{"compound": "orthorhombic Cu5Si2", "space_group": "Pmmn, no. 59", "method": "DFT-r2SCAN", "formation energy per atom [eV/atom]": -0.04}
{"compound": "Fe2Pd3", "space_group": "Cmcm", "method": "DFT-r2SCAN", "ρ [g/cm3]": 10.10, "decomposition energy ΔEd (compound minus competing phases) [meV atom⁻¹]": 33, "energy of cohesion [eV/atom]": 4.44, "total density of states (TDOS) at EF [per eV per atom]": 0.52}
{"compound": "orthorhombic Mo5Mn6Si8", "space_group": "Pnma, no. 62", "method": "DFT-r2SCAN", "ρ [g/cm3]": 6.94, "decomposition energy ΔEd (compound minus competing phases) [meV atom⁻¹]": 6, "energy of cohesion [eV/atom]": 4.87, "total density of states (TDOS) at EF [per eV per atom]": 0.57}
{"compound": "tetragonal Fe5Si3", "space_group": "I4/mcm, no. 140", "system": "(101) surface", "method": "DFT-PBEsol", "electron work function [eV]": 4.68}
{"compound": "orthorhombic Sr2Co2ScN3", "space_group": "Pmc2_1, no. 26", "method": "DFT-r2SCAN", "calculated band gap [eV]": 0.24}
{"compound": "monoclinic Ba2SnO3", "space_group": "P2_1/c, no. 14", "method": "DFT-r2SCAN", "ρ [g/cm3]": 5.77, "decomposition energy ΔEd (compound minus competing phases) [meV atom⁻¹]": 65, "energy of cohesion [eV/atom]": 5.03}
{"compound": "Ba2Sb2Te5", "space_group": "P21/c", "method": "DFT-r2SCAN", "ρ [g/cm3]": 5.57, "decomposition energy ΔEd (compound minus competing phases) [meV atom⁻¹]": 19, "energy of cohesion [eV/atom]": 3.27}
{"compound": "monoclinic Ca3RhBi3", "space_group": "C2/m, no. 12", "method": "r2SCAN+rVV10", "cell volume per atom [Å³/atom]": 30.4}
{"compound": "Nb2Rh2B3", "space_group": "C2/c", "method": "DFT-r2SCAN", "cell volume per atom [Å³/atom]": 11.2}
{"compound": "MoGeBi", "space_group": "Pnma", "method": "r2SCAN+rVV10", "total magnetic moment per atom [Bohr magnetons per atom]": 0.00}
{"compound": "hexagonal WMn2", "space_group": "P6_3/mmc, no. 194", "method": "DFT-r2SCAN", "bulk elastic modulus [GPa]": 158}
{"compound": "monoclinic GeBO3", "space_group": "Cm, no. 8", "method": "DFT-r2SCAN", "formation energy per atom [eV/atom]": -2.00}
{"compound": "Bh CoPt", "method": "DFT-r2SCAN", "shear modulus G [GPa]": 95, "Young's modulus of elasticity [GPa]": 252, "experiment": "CoPt (phase not stated): Young's modulus = 196.13 GPa (tempered after quenching, partly ordered)"}
{"compound": "tetragonal CaCuAs", "space_group": "P4/nmm, no. 129", "method": "HSE06 under pressure (with r2SCAN's cells and pressures)", "HSE06 volume deformation potential of the minimum direct band gap [eV]": 1.89}
{"compound": "rhombohedral BaIn2Sn2Sb2", "space_group": "R-3m, no. 166", "system": "(01-12) surface", "method": "r2SCAN+rVV10", "surface formation energy [J/m2]": 0.62}
{"compound": "GaNbSbO5", "space_group": "P-1", "method": "r2SCAN+rVV10", "cell volume per atom [Å³/atom]": 12.6}